We ran r2SCAN+rVV10 on Bi3ScSn2 (space group Cm) and found that its net magnetization is 0.00 μB per atom.
We ran r2SCAN+rVV10 on AlInSSe2 (space group Cc) and found that its net magnetization is 0.00 μB per atom.